DFT results

* cubic La6Sn2NO (Fm-3m), Ga atom occupying a Sn lattice site, 1/8 substitution: DFT (r2SCAN) lattice constant a 10.15 Å, ⟨d⟩ from the doped site to its 12 NNs 3.555 Å, relative change in volume per atom -0.319 %